DFT results

Formula; System; Method; Result
clean Si(001)-2×1, strained by +1.5% in its plane; reaction SiH2Cl2(g) → SiHCl2* + H* (dissociative adsorption) at the two atoms of one dimer (bare Si and bare Si), 2.44 nm² cell; r²SCAN+rVV10; "d(Si–Si) at the TS (bond formed) 2.88 Å; d(H–Si) at the TS (bond formed) 1.67 Å; R(Si-H) in the transition-state geometry, bond broken 1.62 Å; lower bound on the imaginary frequency of the transition state 84 cm⁻¹"
adsorbate-free Si-terminated Ge(001) surface with 2×1 periodicity; "reaction SiHCl3(g) → SiHCl2* + Cl* (dissociative adsorption; the two halves go to facing atoms of two dimer rows) at whichever two nearby dimer atoms give the lowest path (bare Si and bare Si), cell cross-section 2.56 nm² parallel to the surface"; r²SCAN+rVV10; "d(Si–Si) at the TS (bond formed) 3.09 Å; d(Cl–Si) at the TS (bond formed) 2.45 Å; R(Si-Cl) in the transition-state geometry, bond broken 2.18 Å; lower bound on the imaginary frequency of the transition state 102 cm⁻¹"
Si(001)-(2×1) with spectator H adatoms and a single C atom buried directly below the reaction site; reaction SiHCl3(g) → SiHCl2* + Cl* (dissociative adsorption) at the two atoms of one dimer (bare Si and bare Si), cell cross-section 2.36 nm² parallel to the surface; r²SCAN+rVV10; "d(Si–Si) at the TS (bond formed) 3.11 Å; d(Cl–Si) at the TS (bond formed) 2.42 Å; R(Si-Cl) in the transition-state geometry, bond broken 2.16 Å; lower bound on the imaginary frequency of the transition state 102 cm⁻¹"